DFT results

| crystal | symmetry | case | functional | remark | result |
|---|---|---|---|---|---|
| (0001)-oriented α-Al$_{2}$O$_{3}$ with a hydroxylated surface (15.3 bridging OH sites/nm²) | - | band of the bend of OH bonded to two Al (mixed with the Si-O stretch of O bonded to two Al and Si; the 2nd highest in wavenumber of 3 such; one mode per cell) at the reacting site before the step O-SiMe3* + Al2Me6 → O-Al2Me5* + SiMe4 (earlier: SiMe3(NMe2) binds at O-H and loses NMe2 as HNMe2), cell area 1.4 nm² | rev-vdW-DF2 | not checked against measurements | infrared intensity (per cell, field normal to the surface) 55 km/mol |
| HfZrO$_{4}$ | Pc | defect pair of a Ga-for-Hf substitution and the H interstitial, polar orthorhombic phase, Hf and Zr in alternate (001) planes, charge +1, spin 1/2, about C1 symmetry, nucleus: H with 1 O at 0.98 Å and 1 Zr at 2.42 Å, part of the defect, 3.43 Å from the atom with the most spin | PBEsol on HSE06 geometries | a lower, rearranged state exists | isotropic ¹H hyperfine coupling a 0.03 MHz; axial ¹H hyperfine coupling b (A∥ = a + 2b) 1.54 MHz; net spin on the atom (in its Voronoi cell) 0.001 electrons |
| a single Au adatom on bare monoclinic HfO2(-111) | - | - | r2SCAN+rVV10 | - | distance to the nearest O atom (at the easiest hop's saddle) 2.46 Å; height above the clean surface's outermost atom (at the easiest hop's saddle) 1.34 Å; Bader charge (at the easiest hop's saddle) -0.06 e; magnitude of its Hirshfeld spin moment (at the easiest hop's saddle) 0.72 μB |
| polar o-ZrO$_{2}$ with 3.12% of the cations replaced by Zn and 1.56% of the O sites left vacant as compensation | - | (001) film with ε$_{xx}$ = ε$_{yy}$ = +2% in the film plane, one Zr$_{31}$ZnO$_{63}$ SQS supercell, homogeneous reversal via space group Pbcm, O atoms traversing the cation planes | r2SCAN+rVV10 | not checked against measurements | switching barrier 133.8 meV per formula unit; energy of the reversed state relative to the start, with the dopants left in place 0.0 meV per formula unit; spontaneous polarization (half the charge switched along c) 69.5 μC/cm² |